Simulation summary

When a neutral vacant tellurium site (Va_Te) in ordered MoS1.5Te0.5 [P-3m1] (36 atoms per supercell, pure elements as reference) is calculated with MACE-MPA-0+D3(BJ) (machine-learned potential), the energy of formation is 1.31 eV.

We ran PBEsol+DMFT on a thin (110)-oriented layer of IrFe4 (≈9-Å-thick layer, film plane {310} in the underlying cubic frame, outermost Fe exchanged for Mn) and found that its maximum long-time d-shell magnetic moment in the paramagnetic phase is 3.940 Bohr magnetons and its largest unscreened (instantaneous) d-shell local moment is 4.032 Bohr magnetons.

We ran GGA-PBEsol on a (100) slab of In2AuPd2 [P4/mbm] (d_slab = 3.7 Å) and found that its workfunction is 4.58 eV.

We ran r2SCAN meta-GGA on the (100) surface of MoPd7 [I4/mmm] (3.9 Å film) and found that its workfunction is 4.91 eV.